First-principles data

With r2SCAN+SOC, we obtain for Na substituting for Ca in CaAuIn2 in Cmcm (1 in 8) an electronic DOS in a window of about ±0.4 eV centered on the Fermi energy of 0.317 states/eV per atom.
Calculations on Pt3AgAu in Cm with SOGGA yield an electronic DOS in a window of about ±0.4 eV centered on the Fermi energy of 0.892 states/eV per atom.
With HSE06, we obtain for a neutral Sb vacancy defect (site 1 of 2) in Sr8Sb5S in I-4 (28-atom simulation cell) (remark: doubtful: the average over energy may be far from the value at the Fermi level itself, and can even change the other way) an electronic DOS in a window of about ±0.4 eV centered on the Fermi energy of 0.100 states/eV per atom.
With OFR2, we obtain for Hf2MoPtSi2 in Pmn2_1 an electronic DOS in a window of about ±0.4 eV centered on the Fermi energy of 0.547 states/eV per atom.
With HSE06, we obtain for Hf2TiN3 in P21/m an electronic DOS in a window of about ±0.4 eV centered on the Fermi energy of 0.287 states/eV per atom.
Calculations on a neutral Nb vacancy (next to 8 Nb) in Ta7Nb9 in Pm-3m (32-atom cell) with r2SCAN+SOC yield an electronic DOS in a window of about ±0.4 eV centered on the Fermi energy of 1.191 states/eV per atom.
Calculations on Ba3Hf2InO9 in P-3m1 with LDA yield an electronic DOS in a window of about ±0.4 eV centered on the Fermi energy of 0.694 states/eV per atom.
Calculations on CaCu8As4 in I4/m with HSE06 yield an electronic DOS in a window of about ±0.4 eV centered on the Fermi energy of 0.231 states/eV per atom.
Calculations on PtNi3GeSi3 in R3 with mBEEF yield an electronic DOS in a window of about ±0.4 eV centered on the Fermi energy of 0.378 states/eV per atom.
Calculations on a neutral Ge-on-Rh antisite in La5Rh2Ge in Fmmm (32-atom cell) with BEEF-vdW yield an electronic DOS in a window of about ±0.4 eV centered on the Fermi energy of 0.969 states/eV per atom.
Calculations on Zr incorporated on the Cu sublattice in Cu3Au-type PtCu3 (site fraction 1/24) with PBEsol yield an electronic DOS in a window of about ±0.4 eV centered on the Fermi energy of 0.341 states/eV per atom.
Calculations on Sn6Ge9Si in Cm with HSE06 yield an electronic DOS in a window of about ±0.4 eV centered on the Fermi energy of 0.054 states/eV per atom.